At the HSE06 on r²SCAN geometries level, an O atom (bonded to 2 Ga at 1.82 to 1.85 Å) in amorphous InGaZnO4 (cooled at 270 K/ps) (defect-free, quenched sample 6) (remark: such values missed their lab check; a learned potential made the glass; the sign means little, as η is near 1) shows a quadrupole coupling C_Q of ¹⁷O of 4.83 MHz.

According to transition-state theory on rev-vdW-DF2//r²SCAN+rVV10, the reaction CH3O3S* + H2 → MeSO3H + H* at a full inhibitor layer of methanesulfonic acid (bound by MeSO3H + OH* → CH3SO3* + H2O; 3.4 per nm²) on a-SiO2 (4.1 OH/nm²) (1.45 nm² surface unit cell, gas-phase pressure of 10 Pa) (remark: r2SCAN+rVV10 missed its lab check on layers' densities and losses; one patch of a glass that a learned potential made; the loss may only thin the layer; the slab has a lower form) has a log10 of the net rate per site in s⁻¹, ignoring competing reactions (150 °C) of -18.0, a log10 of the net rate per site in s⁻¹, ignoring competing reactions (250 °C) of -14.1, a log10 of the net rate per site in s⁻¹, ignoring competing reactions (350 °C) of -11.5 and a log10 of the net rate per site in s⁻¹, ignoring competing reactions (450 °C) of -9.6.